DFT results

- orthorhombic Hf0.5Zr0.5O2(100)/amorphous SiO2 stack, Si atom (bonded to 3 O at 1.63 to 1.70 Å and 1 Si at 2.40 Å; 1.3 Å from the defect's centre; 0.7 Å into the amorphous SiO2 from the interface) at an O vacancy (charge 0; 1.9 Å into the amorphous SiO2 from the interface) in a stack: r2SCAN ΔSCF on HSE06 geometries (remark: atoms' shifts narrowly missed their lab check; one small model of the interface; the alloy is an ordered stand-in; the frozen core made Si's shifts 12% too large in test molecules) change in the same atom's Si 2p binding energy on introducing the defect -0.53 eV
- tetragonal P4mm BaTiO3(001) ferroelectric capacitor with Pt(001) electrodes under short-circuit boundary conditions, 17 cation planes thick, ending in TiO2, fcc Pt strained to fit the film, abrupt single-domain model, with Hf in place of all the outermost cations at its top interface, polarized toward the top interface, reached by spontaneous reversal from the opposite polarity: spin-polarized r2SCAN+rVV10 on geometries relaxed without spin (remark: the same calculation in HSE06 missed its lab check) n-type SBH (polarization away from the interface) 0.40 eV, electron injection barrier at the electrode to which the polarization points 0.58 eV, hole barrier Φ_h at the interface with negative bound polarization charge 1.83 eV, hole Schottky barrier height with polarization pointing toward the interface 1.65 eV
- InGaZnO4 with an amorphous structure, O atom (neighbours In at 2.08 Å (which has 5 O), In at 2.12 Å (4 O), In at 2.38 Å (4 O); H at 2.25 Å; 2.16 Å from the defect) at an O vacancy with one H 3.5 Å away (charge -1; as H on metal; the missing O was bonded to 3 In and 1 Ga; the metals nearest to the vacant site are In at 1.6 Å, In at 1.8 Å, In at 2.2 Å, Zn at 3.5 Å and Ga at 3.6 Å): r2SCAN meta-GGA (remark: such values missed their lab check; a learned potential made the glass; metals trap two of the electrons, and in HSE06 such forms are almost never as stable as charge +1) ¹⁷O QCC (C_Q) 5.01 MHz, η (EFG) 0.31
- single Rh_Ni substitutional defect in the first atomic layer of ferromagnetic Ni(100): rev-vdW-DF2 (remark: this method missed its lab check on pure metals) reaction energy for substituting Rh for Ni, consuming solid Rh and forming ferromagnetic solid Ni 0.11 eV, segregation energy relative to the equivalent site 5.2 Å below the surface (negative if this site is favored) -0.04 eV
- reaction Ru(hfac)2(CO)2* → Ru(hfac)(CO)2* + hfac* on Ru(0001) precovered with 5.0 O per nm², 1.59 nm² cell, hfac: hexafluoroacetylacetonate: optB88-vdW//rev-vdW-DF2 (remark: the same calculation in rev-vdW-DF2 missed its lab check on clean surfaces' barriers; the barrier may be too high, as the path starts above the reactants' lowest state; any barrier to entering the layer is left out; DFT didn't follow the whole path) transition-state energy referenced to the vapor-phase reactant -1.19 eV
- amorphous In-Zn oxide (In:Zn = 1:5), Zn atom (bonded to 3 O and 1 H; to 4 O without the defect; 1.69 Å from the defect) at an O vacancy holding one H (charge +1; as H on metal; the missing O was bonded to 4 Zn; nearest metals Zn at 1.9 Å, Zn at 2.0 Å, Zn at 2.2 Å, Zn at 2.3 Å and Zn at 2.7 Å): LAK on r2SCAN geometries (remark: such values missed their lab check; a learned potential made the glass) C_Q (e²qQ/h) of ⁶⁷Zn 8.4 MHz
- a Ga vacancy near the interface of Al2O3 on Ga-terminated GaAs(001), 0.8 Å into the GaAs from interface 1, the upper cation-terminated (001) face of GaAs against Al2O3, at a site bonded to 2 As + 2 O: HSE06 hybrid DFT (remark: one site in one model; includes a wider rearrangement of the stack; not converged with the cell's size; this method missed its lab check) effective correlation energy U for defect charge q = 0 -0.65 eV
- Mo3Si (Pm-3n, cubic), freestanding 0.96-nm-diameter nanowire oriented along the [100] direction, Mo18Si6 per period, 24 atoms in total: r2SCAN meta-GGA (remark: not checked against measurements; magnetic here, unlike the bulk, perhaps spuriously) energy per atom relative to the bulk crystal at 0 K 1.166 eV atom⁻¹, energy relative to bulk, normalised to the nominal surface area (T = 0 K) 3.05 J/m2